pristine Co(0001), surface Co atom (bonded to 9 Co, and to Mo of the adsorbate; level with the adsorbate-free surface's top heavy atom) beside reacted MoO2Cl2 (split into ClMoO2 (on Co) and Cl (on Co)), adsorbate coverage of 1.19 per nm² / RPBE ΔSCF on r2SCAN+rVV10 geometries (remark: its lab check passed, but had no case like this; its calibration, in a metal, may not carry over; other products may be lower; about the mean of a spin-split line) / Co 2p3/2 core-level binding energy relative to EF (calibrated against one experimental peak) 778.41 eV
uncovered (111) face of CoSi2 with a terminal silicon–cobalt–silicon trilayer, surface Co atom (bonded to H and 7 Si, and to C of the adsorbate; 0.4 Å below the adsorbate-free surface's top heavy atom) beside intact adsorbed MgCp2, adsorbate coverage of 0.91 per nm² / RPBE ΔSCF on r2SCAN+rVV10 geometries (remark: its lab check passed, but had no case like this; partly dissociated, with a bond stretched by over 18%; its calibration, in a metal, may not carry over) / Co 2p3/2 core-level binding energy relative to EF (calibrated against one experimental peak) 778.49 eV